{"formula": "MgMnSi", "sg": "Pnma, no. 62", "xc": "r2SCAN", "bulk modulus K [GPa]": 69}